Calculated properties

r2SCAN+rVV10 predicts that Si2H6 adsorbed on amorphous InGaZnO4 with 6.9 OH per nm² (coverage 0.86 per nm², intact) (remark: one small patch, and a learned potential made the glass; the surface is metastable, as it has a lower form; at best metastable, as a reacted form is lower in r2SCAN+rVV10) has a min. nonbonded d(H···Ga), H in adsorbate, Ga in surface of 2.54 Å, a largest adsorption-induced change in Si-H bond length of 0.008 Å and a largest change in Si–Si bond distance upon adsorption of 0.002 Å.